Simulation summary

Q: What does ωB97M-V//ωB97X-D3(BJ) give for the post-reaction complex for the gas-phase ligand metathesis SiH<sub>2</sub>F<sub>2</sub> + AlH<sub>3</sub> → SiH<sub>3</sub>F + AlH<sub>2</sub>F (calculated as a singlet) (remark: not checked against measurements)?
A: The enthalpy relative to the separated reactants at 298 K is -89.8 kJ mol⁻¹.

Task: estimate the r2SCAN meta-GGA result for the bound B–vacancy pair, with the vacancy on the Ta site, in TaN (P-62m) (energetically most favorable Ta site, B adjacent to 2 N).
Answer: q<sub>Bader</sub>(B) 1.05 e and volume of the B atom's Bader basin 6.1 Å^3

Task: estimate the r2SCAN+rVV10 result for Ruddlesden-Popper Sr5Ti4O13 with 1 Sn for Ti in 2 formula units (stress-free, space group C2) (remark: not checked against measurements).
Answer: effective coordination number of Ti 6, greatest distance of any Ti atom from its ideal site 0.11 Å, mean bond distance around Sn 2.035 Å, length of the shortest bond to any tin atom 2.033 Å, effective coordination number of Sn 6 and greatest distance of any Sn atom from its ideal site 0.01 Å

Q: What does r2SCAN ΔSCF on r2SCAN+rVV10 geometries give for a C atom (bonded to 3 F and C; one of 2 alike) of intact adsorbed hexafluoroacetylacetone (enol) on a-Al<sub>2</sub>O<sub>3</sub> with OH coverage of 7.2 nm⁻² (coverage = 0.90/nm2) (remark: not checked against measurements; one small patch, and a learned potential made the glass; the surface is metastable, as it has a lower form)?
A: The initial-state part of the C 1s shift (relative to C bonded to 3 F and C in gaseous Hhfac, a mean over 2 such atoms) is -0.20 eV.

Q: What does r2SCAN+rVV10 give for the band of the in-plane vibration of H bonded to three Ru (the lower in wavenumber of 2 such; one mode per cell) at the reacting site after the step Pt(MeCp)Me3 → C9H15Pt* + H* (Pt(MeCp)Me3 dissociates at a C-H bond of the ring's methyl) on Ru(0001)-(2×2)-O (hcp hollow, 1/4 ML) (in-plane cell area of 1.0 nm²) (remark: such values missed their lab check in r2SCAN+rVV10; the product may have lower forms)?
A: The harm. freq. is 762 1/cm.

Task: estimate the collision-limit rate theory on r2SCAN-D4//ωB97X-D3(BJ) result for the gas-phase ligand-exchange reaction Sn(CH<sub>3</sub>)Cl + Al(CH<sub>3</sub>)<sub>3</sub> → Sn(CH<sub>3</sub>)<sub>2</sub> + Al(CH<sub>3</sub>)<sub>2</sub>Cl (remark: not checked against measurements; no saddle was found, and the real rate may be far lower).
Answer: upper bound on log10(k<sub>∞</sub>/cm³ molecule⁻¹ s⁻¹) at 100 °C -9.6, upper bound on log10(k<sub>∞</sub>/cm³ molecule⁻¹ s⁻¹) at 200 °C -9.5, upper bound on log10(k<sub>∞</sub>/cm³ molecule⁻¹ s⁻¹) at 300 °C -9.5 and upper bound on log10(k<sub>∞</sub>/cm³ molecule⁻¹ s⁻¹) at 400 °C -9.5

Q: What does r2SCAN+rVV10//rev-vdW-DF2 give for CHOH adsorbed on Mo(321) precovered with 1.2 PhEt per nm² (1.67 nm² cell, PhEt: ethylbenzene) (remark: the same calculation in rev-vdW-DF2 missed its lab check on clean surfaces)?
A: The formation energy relative to CH<sub>4</sub>(g), H<sub>2</sub>O(g) and H<sub>2</sub>(g) is 0.95 eV.

Task: estimate the rev-vdW-DF2//r2SCAN+rVV10 result for the reaction Cu* + 2 Cl* + iPrOH(g) → Cu vacancy + CuCl(OiPr)(g) + HCl(g) at a top Cu atom (originally bonded to 4 Cl) on CuCl2(001) (1.67 nm² cell) (remark: r2SCAN+rVV10 missed its lab check on which materials etch; a lower magnetic state may exist; its electronic state is in doubt).
Answer: ΔE<sub>rxn</sub> per atom removed (overall reaction) 3.23 eV

Task: estimate the rev-vdW-DF2 result for NO adsorbed on Al/Cu-terminated θ-CuAl<sub>2</sub>(101) (remark: this method missed its lab check).
Answer: binding energy to the surface (negative if bound) -3.11 eV and formation energy relative to NH<sub>3</sub>(g), H<sub>2</sub>O(g) and H<sub>2</sub>(g) 1.10 eV

Q: What does r2SCAN meta-GGA give for an O atom (bonded to 2 In and 1 Ga; 3.48 Å from the defect) at interstitial H (charge -1; as a hydroxyl; nearest metals Ga at 2.4 Å, In at 2.5 Å, In at 2.6 Å, Ga at 2.9 Å and In at 3.1 Å) in amorphous multicomponent oxide with In, Ga and Zn cations in a mole ratio of 3:1:1 (remark: not checked against measurements; a learned potential made the glass; it may ionize in a larger cell; metals trap two of the electrons, and in HSE06 such forms are almost never as stable as charge +1; includes a lasting rearrangement of the glass; without the cell's charged background, about 0.2 eV higher per unit of positive charge; with the core hole its sign may differ)?
A: The initial-state oxygen 1s core-electron binding energy minus its mean value in the film without defects is -0.61 eV and the initial-state ΔBE(O 1s) vs. the same atom without the defect is -0.38 eV.

Q: What does r2SCAN meta-GGA give for a free-standing 1.52 nm diameter [100] nanowire of OsSi (Pm-3m) (42 atoms per repeat, as Os21Si21, 300 K, current along the wire) (remark: not checked against measurements)?
A: The ballistic electrical conductance for a chemical potential shift of -0.2 eV is 16.1 G₀, the ballistic electrical conductance for a chemical potential shift of -0.1 eV is 14.5 G₀, the ballistic electrical conductance for a chemical potential shift of +0.1 eV is 12.8 G₀ and the ballistic electrical conductance for a chemical potential shift of +0.2 eV is 12.7 G₀.

Task: estimate the LAK on r2SCAN geometries result for Si (Fd-3m) with Pb on 0.781% of the Si sites (3.9×10²⁰ cm⁻³) (periodic array of neutral dopants, at the undoped r2SCAN lattice, no spin-orbit coupling) (remark: not checked against measurements).
Answer: VBM shift upon doping, with host-core alignment 0.049 eV, spectral weight retained by the valence band edge 94 %, Pb contribution to the valence band maximum 4.0 %, CBM energy of the doped crystal relative to the pristine CBM, after alignment at the host cores -0.003 eV, Bloch character retained by the conduction band edge 98 % and projection of the CBM state onto Pb 1.2 %